Calculated properties

[PBE0-D3(BJ)//ωB97X-D3(BJ)] gaseous CH2ClBr, name: bromochloromethane: ionisation energy (vertical) = 10.53 eV, adiabatic ionization potential = 10.32 eV
[PBEsol] InBi (space group P4/nmm, No. 129), structure optimized with r2SCAN (remark: without dispersion, so weakly bound layers or chains may lie too far apart): (ρ₀λ)_a, constant mean free path = 28.4 ×10⁻¹⁶ Ω m², ρ₀λ product along c (constant mean free path approximation) = 38.5 ×10⁻¹⁶ Ω m², product of bulk resistivity and electron mean free path ρ0λ (constant λ, conductivity averaged over directions) = 31.1 ×10⁻¹⁶ Ω m²
[HSE06 on r2SCAN+rVV10 geometries] wurtzite Al0.75Sc0.25N doped with 8.33% Y on the cation sites, (0001)-oriented film at +3% epitaxial strain, biaxial, one Al32Sc12Y4N48 special quasirandom structure, uniform switching through the hexagonal layered (h-BN-type) phase: calculated energy band gap (at the transition state) = 2.6 eV
[r2SCAN+rVV10//rev-vdW-DF2] dissociation of adsorbed CH3N into adsorbed CH3 and N on Ni(111) (remark: not checked against measurements): surface reaction energy ΔE, each adsorbate in its own cell = 0.33 eV